Simulation summary

Within DFT-r2SCAN, cubic MnGa4 (Im-3m) is found to have a one-dimensional rms displacement of Mn atoms at 298 K of 0.060 Å and a one-dimensional rms displacement of Ga atoms at 298 K of 0.098 Å.
triclinic CaCo3V4O12 (P1) was studied in r2SCAN+U, where its one-dimensional rms displacement of Ca atoms at 298 K equals 0.087 Å, its one-dimensional rms displacement of Co atoms at 298 K equals 0.112 Å, its one-dimensional rms displacement of V atoms at 298 K equals 0.061 Å and its one-dimensional rms displacement of O atoms at 298 K equals 0.078 Å.
cubic Co2Pd2O7 (Fd-3m) was studied in r2SCAN+U, where its one-dimensional rms displacement of Co atoms at 298 K equals 0.073 Å, its one-dimensional rms displacement of Pd atoms at 298 K equals 0.052 Å and its one-dimensional rms displacement of O atoms at 298 K equals 0.078 Å.
rhombohedral Na4CdP2 (R-3m) was studied in r2SCAN+rVV10, where its one-dimensional rms displacement of Na atoms at 298 K equals 0.157 Å, its one-dimensional rms displacement of Cd atoms at 298 K equals 0.141 Å and its one-dimensional rms displacement of P atoms at 298 K equals 0.120 Å.
Within r2SCAN+U, monoclinic Co2(OH)3Br (cobalt hydroxybromide) (C2/m) is found to have a one-dimensional rms displacement of Co atoms at 298 K of 0.096 Å, a one-dimensional rms displacement of O atoms at 298 K of 0.101 Å, a one-dimensional rms displacement of H atoms at 298 K of 0.168 Å and a one-dimensional rms displacement of Br atoms at 298 K of 0.107 Å.
Within DFT-r2SCAN, pyrite-type GeN2 is found to have a one-dimensional rms displacement of Ge atoms at 298 K of 0.045 Å and a one-dimensional rms displacement of N atoms at 298 K of 0.051 Å.
Within r2SCAN+U, orthorhombic Co3(BO3)2 (cobalt orthoborate) (P2_12_12) is found to have a one-dimensional rms displacement of Co atoms at 298 K of 0.073 Å, a one-dimensional rms displacement of B atoms at 298 K of 0.070 Å and a one-dimensional rms displacement of O atoms at 298 K of 0.077 Å.
monoclinic Nb2MoO6 (P2/c) was studied in r2SCAN+U, where its one-dimensional rms displacement of Nb atoms at 298 K equals 0.067 Å, its one-dimensional rms displacement of Mo atoms at 298 K equals 0.057 Å and its one-dimensional rms displacement of O atoms at 298 K equals 0.074 Å.
Within r2SCAN+U, NiIrSbO6 (P42nm) is found to have a one-dimensional rms displacement of Ni atoms at 298 K of 0.058 Å, a one-dimensional rms displacement of Ir atoms at 298 K of 0.046 Å, a one-dimensional rms displacement of Sb atoms at 298 K of 0.051 Å and a one-dimensional rms displacement of O atoms at 298 K of 0.070 Å.
orthorhombic CaRu2O6 (Pnma) was studied in DFT-r2SCAN, where its one-dimensional rms displacement of Ca atoms at 298 K equals 0.077 Å, its one-dimensional rms displacement of Ru atoms at 298 K equals 0.055 Å and its one-dimensional rms displacement of O atoms at 298 K equals 0.075 Å.
Sc2Te (Pnma) was studied in DFT-r2SCAN, where its one-dimensional rms displacement of Sc atoms at 298 K equals 0.092 Å and its one-dimensional rms displacement of Te atoms at 298 K equals 0.083 Å.
Within DFT-r2SCAN, CaZrO3 (Cmcm) is found to have a one-dimensional rms displacement of Ca atoms at 298 K of 0.089 Å, a one-dimensional rms displacement of Zr atoms at 298 K of 0.064 Å and a one-dimensional rms displacement of O atoms at 298 K of 0.076 Å.
half-Heusler TiIrSb (F-43m) was studied in DFT-r2SCAN, where its one-dimensional rms displacement of Ti atoms at 298 K equals 0.064 Å, its one-dimensional rms displacement of Ir atoms at 298 K equals 0.061 Å and its one-dimensional rms displacement of Sb atoms at 298 K equals 0.062 Å.
SrYCuSe2S (Cmcm) was studied in DFT-r2SCAN, where its one-dimensional rms displacement of Sr atoms at 298 K equals 0.113 Å, its one-dimensional rms displacement of Y atoms at 298 K equals 0.087 Å, its one-dimensional rms displacement of Cu atoms at 298 K equals 0.118 Å, its one-dimensional rms displacement of Se atoms at 298 K equals 0.092 Å and its one-dimensional rms displacement of S atoms at 298 K equals 0.087 Å.
Within r2SCAN+rVV10, BaSeF (C2/m) is found to have a one-dimensional rms displacement of Ba atoms at 298 K of 0.105 Å, a one-dimensional rms displacement of Se atoms at 298 K of 0.119 Å and a one-dimensional rms displacement of F atoms at 298 K of 0.120 Å.
niobium trisulfide-I was studied in r2SCAN+rVV10, where its one-dimensional rms displacement of Nb atoms at 298 K equals 0.070 Å and its one-dimensional rms displacement of S atoms at 298 K equals 0.091 Å.
Within r2SCAN+U, tetragonal FeIn2O4 (I4_1/amd) is found to have a one-dimensional rms displacement of Fe atoms at 298 K of 0.090 Å, a one-dimensional rms displacement of In atoms at 298 K of 0.070 Å and a one-dimensional rms displacement of O atoms at 298 K of 0.077 Å.
Within DFT-r2SCAN, tetragonal GaO (gallium monoxide) (P4_12_12) is found to have a one-dimensional rms displacement of Ga atoms at 298 K of 0.082 Å and a one-dimensional rms displacement of O atoms at 298 K of 0.103 Å.
xenotime-type scandium arsenate was studied in DFT-r2SCAN, where its one-dimensional rms displacement of Sc atoms at 298 K equals 0.066 Å, its one-dimensional rms displacement of As atoms at 298 K equals 0.059 Å and its one-dimensional rms displacement of O atoms at 298 K equals 0.086 Å.
Within r2SCAN+U, monoclinic Ag3FeV2O8 (C2/c) is found to have a one-dimensional rms displacement of Ag atoms at 298 K of 0.157 Å, a one-dimensional rms displacement of Fe atoms at 298 K of 0.090 Å, a one-dimensional rms displacement of V atoms at 298 K of 0.089 Å and a one-dimensional rms displacement of O atoms at 298 K of 0.116 Å.
Within DFT-r2SCAN, Pb8Zn(BO3)6 (R-3) is found to have a one-dimensional rms displacement of Pb atoms at 298 K of 0.122 Å, a one-dimensional rms displacement of Zn atoms at 298 K of 0.106 Å, a one-dimensional rms displacement of B atoms at 298 K of 0.112 Å and a one-dimensional rms displacement of O atoms at 298 K of 0.137 Å.
orthorhombic Mn3Ni5 (Cmmm) was studied in DFT-r2SCAN, where its one-dimensional rms displacement of Mn atoms at 298 K equals 0.066 Å and its one-dimensional rms displacement of Ni atoms at 298 K equals 0.067 Å.
Within DFT-r2SCAN, kagome Fe3Sn2 (R-3m) is found to have a one-dimensional rms displacement of Fe atoms at 298 K of 0.088 Å and a one-dimensional rms displacement of Sn atoms at 298 K of 0.086 Å.
rhombohedral AuGaS2 (R-3m) was studied in DFT-r2SCAN, where its one-dimensional rms displacement of Au atoms at 298 K equals 0.134 Å, its one-dimensional rms displacement of Ga atoms at 298 K equals 0.103 Å and its one-dimensional rms displacement of S atoms at 298 K equals 0.091 Å.